Simulation summary

clean TiN(100) surface, reaction Ru(tmm)(CO)3 → Ru(tmm)(CO)2* + CO* (Ru(tmm)(CO)3 = tricarbonyl(trimethylenemethane)ruthenium) at a full inhibitor layer of N,N-dimethylaniline (bound by PhNMe2 → C8H10N* + ½ H2; 2.2 per nm²), simulation cell cross-section 1.78 nm² / r2SCAN+rVV10 / d(Ru–C) of the reacting pair at the TS 2.86 Å / d(C–Ti) of the reacting pair at the TS 3.48 Å
bare Ru(0001) slab, reaction Ru(tmm)(CO)3 → Ru(tmm)(CO)2* + CO* (Ru(tmm)(CO)3 = tricarbonyl(trimethylenemethane)ruthenium) at a full inhibitor layer of ethanol (bound by EtOH → C2H5O* + ½ H2; 5.7 per nm²), less one molecule per cell,, simulation cell cross-section 1.57 nm² / r2SCAN+rVV10 (remark: the inhibitors move aside, over an unknown barrier) / shorter of the two reacting Ru-C distances at the TS 2.01 Å / longer forming-or-breaking Ru-C distance at the TS 2.61 Å / distance between the two reacting ruthenium atoms at the transition state 2.73 Å